When a Si atom (in SiH; bonded to H, and to 3 O of the surface) of the adsorbed product of the step O-H* + (O)2SiHCl* → (O)3SiH* + HCl (earlier: SiHCl3 binds at O-H and loses Cl as HCl, then the grafted group loses Cl as HCl to another O-H) on a-SiO2 functionalized with OH at 4.1 groups/nm² (θ = 0.69 nm⁻²) is calculated with HSE06 ΔSCF on r2SCAN+rVV10 geometries (remark: not checked against measurements; one small patch, and a learned potential made the glass; the surface is metastable, as it has a lower form; the product may have lower forms), the Si 2p3/2 BE relative to that of Si coordinated to H and 3 Cl in SiHCl3 vapor is -0.82 eV.